1. TaMo15 in Pm-3m, +1% (001) biaxial strain: HSE12 cell volume per atom 15.7 Å3/atom
2. Pt5Ga3 in Pbam, under uniaxial strain of -3% in the [001] direction, other dimensions fixed: r2SCAN DOS within ~0.4 eV of E_F 0.262 states/eV per atom, applied uniaxial stress (σ > 0 for tension) -9.639 GPa
3. Zr4ZnCdN in P-1: HSE06 ΔE_f -0.68 eV atom⁻¹
4. Hf3PdO in Cmcm: HSE06 ΔE_f -1.39 eV atom⁻¹
5. hexagonal SrNiO3, 3 GPa: vdW-DF electron effective mass m* 1.40 m0
6. BaInP in P63/mmc, on the lattice of BaAgP: rev-vdW-DF2 DOS within ~0.2 eV of E_F 0.333 states/eV per atom
7. V2Pd3 in I4/mmm: MS0 DOS within ~0.2 eV of E_F 0.868 states/eV per atom
8. TiPt2CoGe2 in P-6m2, 9 GPa: HSE06 calculated energy gap 0.00 eV